Computed values

As on Ga's site in ZnInGaO4 (R3m) (ordered model, neutral, 1e20 defects/cm³) was studied in HSE06 (partly with r²SCAN force constants) + T-matrix and Boltzmann transport (remark: the same calculation in r2SCAN missed its lab check; the real, disordered material conducts heat much less well), where its average phonon-defect relaxation rate 1/τ at 1.5 THz, mass mismatch only equals 0.0029 ns⁻¹.